First-principles data

- Ca6Rh2Sn (Immm), 119Sn Mössbauer spectrum: r2SCAN meta-GGA mean isomer shift δ with respect to CaSnO$_3$ or SnO$_2$ 1.89 mm/s
- monoclinic Nb$_2$RhIrSn$_2$ (#6), 119Sn Mössbauer spectrum: r2SCAN meta-GGA mean isomer shift δ with respect to CaSnO$_3$ or SnO$_2$ 1.42 mm/s
- tetragonal LaMgSn$_6$ (#123), 119Sn Mössbauer spectrum: r2SCAN meta-GGA mean isomer shift δ with respect to CaSnO$_3$ or SnO$_2$ 2.61 mm/s
- La4MnSn8 (Pmm2), 119Sn Mössbauer spectrum: r2SCAN meta-GGA mean isomer shift δ with respect to CaSnO$_3$ or SnO$_2$ 2.15 mm/s
- orthorhombic Ca$_2$Zn$_3$Sn$_6$ (#63), 119Sn Mössbauer spectrum: r2SCAN meta-GGA mean isomer shift δ with respect to CaSnO$_3$ or SnO$_2$ 2.14 mm/s
- Ca2Pd4AgSn3 (P-4m2), 119Sn Mössbauer spectrum: r2SCAN meta-GGA mean isomer shift δ with respect to CaSnO$_3$ or SnO$_2$ 1.81 mm/s
- orthorhombic LiSn$_3$Cl$_7$ (#20), 119Sn Mössbauer spectrum: r2SCAN+rVV10 mean isomer shift δ with respect to CaSnO$_3$ or SnO$_2$ 4.09 mm/s
- hexagonal ZrTa$_6$Sn$_6$ (#191), 119Sn Mössbauer spectrum: r2SCAN meta-GGA mean isomer shift δ with respect to CaSnO$_3$ or SnO$_2$ 1.68 mm/s
- LaFe6Sn6 (P6/mmm), 119Sn Mössbauer spectrum: r2SCAN meta-GGA mean isomer shift δ with respect to CaSnO$_3$ or SnO$_2$ 1.88 mm/s
- monoclinic Sn$_5$GeTe$_7$ (#12), 119Sn Mössbauer spectrum: r2SCAN+rVV10 mean isomer shift δ with respect to CaSnO$_3$ or SnO$_2$ 3.09 mm/s
- tetragonal Ba$_2$Ir$_3$AuSn$_4$ (#115), 119Sn Mössbauer spectrum: r2SCAN meta-GGA mean isomer shift δ with respect to CaSnO$_3$ or SnO$_2$ 1.76 mm/s
- Remeika phase Tb$_3$Co$_4$Sn$_{13}$, 119Sn Mössbauer spectrum: r2SCAN meta-GGA mean isomer shift δ with respect to CaSnO$_3$ or SnO$_2$ 2.14 mm/s
- tetragonal BaRhSn$_3$ (#107), 119Sn Mössbauer spectrum: r2SCAN meta-GGA mean isomer shift δ with respect to CaSnO$_3$ or SnO$_2$ 2.16 mm/s
- tetragonal LaNiZnSn$_2$ (#129), 119Sn Mössbauer spectrum: r2SCAN meta-GGA mean isomer shift δ with respect to CaSnO$_3$ or SnO$_2$ 1.75 mm/s
- alpha-PdSn$_2$, 119Sn Mössbauer spectrum: r2SCAN meta-GGA mean isomer shift δ with respect to CaSnO$_3$ or SnO$_2$ 2.27 mm/s
- monoclinic Sn$_6$TeSe$_5$ (#12), 119Sn Mössbauer spectrum: r2SCAN+rVV10 mean isomer shift δ with respect to CaSnO$_3$ or SnO$_2$ 3.65 mm/s